Pb3SnSe4 [C2/m] by DFT-LDA (remark: doubtful: it includes the strain energy of another functional's geometry) => E$_f$ -0.48 eV atom⁻¹
Pt$_4$CuAl$_3$ [P2/m] by r2SCAN meta-GGA => bulk modulus B 206 GPa